First-principles data

Calculations on SnGe₈Si₃ in P3m1 with GGA-PBEsol yield a bulk elastic modulus of 69 GPa.
Calculations on Ca₂Mg₂AsTe₂Cl in Imm2 with vdW-DF3-opt1 yield a heat of formation of -1.33 eV per atom.
Calculations on Cs₂AgAuTiS₄ in C222 (at 2 GPa) with GGA-PBEsol yield a cell volume per atom of 25.0 Å³ per atom.
Calculations on LaAgPt₂Tl₂ in Cccm with PET-OMAD-S (machine-learned potential) yield a lowest optical phonon frequency at Γ (imaginary shown as negative) of -66.80 1/cm.
Calculations on chalcopyrite CdSnAs₂ (+1.6% biaxial strain in the (110) plane) with GGA-PBEsol yield a lattice constant a of 6.116 angstrom, a c lattice constant of 12.19 angstrom, a calculated density of 5.550 g/cm^3, a mean distance to the closest neighbouring atom of 2.636 angstrom, a d_min(As–first shell) of 2.634 angstrom and a d_max from As to its first coordination shell of 2.658 angstrom. Measurements on unstrained CdSnAs2 (chalcopyrite, I-42d) find a = 6.094, c = 11.918 Å (x-ray diffraction) and a density of 5.72 g/cm³.
Calculations on LaYCN₂O₂ in P3m1 (at 20 GPa) with GW (G₀W₀@PBE) yield a calculated E_gap of 5.03 eV.
Calculations on CuBC₄N₄ in P4̄3m (-3% uniaxial strain along [001]) with evGW0+BSE yield an exciton binding energy (lowest direct state) of 1.562 eV, an E_X (lowest bright state) of 4.303 eV and a BSE refractive index at 589 nm of 1.814.
With GGA-PBEsol, we obtain for KYSTe in R3m a heat of formation of -1.64 eV per atom.